Calculations on the F$_\text{Se}$ defect in RbAgSe$_{4}$ (#19) (4a site at (0.19, 0.86, 0.1)) with r2SCAN+rVV10 with HSE06 band edges (remark: further charges may be stable) yield a donor level (+1/0) above E$_{v}$ of 0.38 eV, a donor level (+1/0) below E$_{c}$ of 1.57 eV, an acceptor level (0/−1) above E$_{v}$ of 0.90 eV and an acceptor level (0/−1) below E$_{c}$ of 1.05 eV.

With DFT (r2SCAN), we obtain for the (10-1) surface of alpha-SrSiO3 (C2/c) (ending in O over Sr, from the bulk band edges) an electron affinity (EA) of 1.9 eV.